DFT results

Task: estimate the HSE06 result for N-decorated O vacancy near the interface of amorphous Al2O3 on amorphous InGaZnO4 (a-Al2O3 side of interface 1, d = 1.2 Å) (remark: one site in one model; the glass itself may hold the carrier; this method missed its lab check).
Answer: transition level above valence band of amorphous InGaZnO4 (0/-1) 2.25 eV

Q: What does HISS give for interstitial O near the interface of amorphous SiO2 on amorphous InGaZnO4 (2.9 Å into the amorphous InGaZnO4 from interface 2, bonded to 2 O + 1 Zn at charge +2, bonded to 1 In + 1 Si + 2 Zn at charge -2) (remark: one site in one model; a metastable level in HSE06; the glass itself may hold the carrier; its depth differs with its charge; the same calculation in HSE06 missed its lab check)?
A: The transition level above valence band of amorphous InGaZnO4 (0/-1) is 2.89 eV.